First-principles data

r2SCAN meta-GGA gives LuB3 (lutetium boride) (Pmma) (partner: Mg(0001)) a work of adhesion to Mg(0001) by r2SCAN of 1.54 J/m² and a wetting ratio with Mg(0001) by r2SCAN of 1.26.